Within DFT (r2SCAN), Cs2SrFeO6 (cesium strontium iron oxide) (Fm-3m) (remark: not the ground state) is found to have a mean atomic volume of 16.8 A^3/atom.
TiW2MoSi8 (Pmmm) was studied in DFT-PBEsol, where its mean atomic volume equals 13.4 A^3/atom.
Within DFT (r2SCAN), Cu3Se3TeV (R3m) is found to have a mean atomic volume of 22.7 A^3/atom.
Within hybrid DFT (HSE06), intermetallic MnFeZn4 (P4/mmm) (uniaxial strain ε = +1.6% along [100]) is found to have a mean atomic volume of 14.6 A^3/atom.
Within r²SCAN+rVV10, NbWSe4 (niobium tungsten selenide) (Cm) is found to have a mean atomic volume of 21.3 A^3/atom.
ordered ScZr0.5Ti0.5Ag4 (I4/mmm) was studied in DFT (r2SCAN), where its mean atomic volume equals 18.3 A^3/atom.
Na2TlInBr4 (sodium thallium indium bromide) (P2/m) was studied in MACE-MPA-0 (machine-learned potential), where its mean atomic volume equals 33.2 A^3/atom.
Within DFT (LDA), BaPtWO6 (barium platinum tungsten oxide) (P312) is found to have a mean atomic volume of 14.7 A^3/atom.
FrRb3I4 (francium rubidium iodide) (Cmmm) was studied in DFT-PBEsol, where its mean atomic volume equals 51.2 A^3/atom.
Within GFN1-xTB (tight binding), AlB4N5 (Imm2) (at p = 6 GPa) is found to have a mean atomic volume of 6.8 A^3/atom.
Co2SnGe2 (cobalt tin germanide) (P-3m1) was studied in SCAN, where its mean atomic volume equals 14.9 A^3/atom.
ordered Zn0.5Cd0.5HOCl (P3m1) was studied in MACE-MPA-0+D3(BJ) (machine-learned potential), where its mean atomic volume equals 13.7 A^3/atom.
Within PET-OMAD-S+D3(BJ) (machine-learned potential), CdHg2Se2Te (Cmc21) is found to have a mean atomic volume of 29.4 A^3/atom.
Within GFN1-xTB (tight binding), CPbSi6 (P-42m) is found to have a mean atomic volume of 20.6 A^3/atom.
Within optB88-vdW, In3Al3As2Sb4 (P3m1) is found to have a mean atomic volume of 30.8 A^3/atom.
intermetallic NiCu2 (P-3m1) (uniaxial strain ε = +1.5% along [11-20]) was studied in CHGNet 0.3.0 (machine-learned potential), where its mean atomic volume equals 11.4 A^3/atom.
Br2CaCl2InTl (Cm) was studied in r²SCAN+rVV10+SOC, where its mean atomic volume equals 30.9 A^3/atom.
Within DFT (r2SCAN), LaSbScTe (R3m) is found to have a mean atomic volume of 29.9 A^3/atom.
Within rev-vdW-DF2, Ba2IrZnN (barium iridium zinc nitride) (P4/mmm) (uniaxial strain ε = +2% along [110]) is found to have a mean atomic volume of 25.8 A^3/atom.
Within DFT (r2SCAN), RbK2InCl4 (P2/m) (+1.5% biaxial strain in the (001) plane) is found to have a mean atomic volume of 33.1 A^3/atom.
Within DFT (r2SCAN), HfMoC (P31m) is found to have a mean atomic volume of 14.0 A^3/atom.
As4BiO16Sc3 (P2) was studied in hybrid DFT (HSE06), where its mean atomic volume equals 11.3 A^3/atom.
RbSe3Br (R3m) was studied in LAK, where its mean atomic volume equals 37.4 A^3/atom.
Within DFT (LDA), AgCuGeHgSe4 (I-4) (-1% equibiaxial strain in (100)) is found to have a mean atomic volume of 24.1 A^3/atom.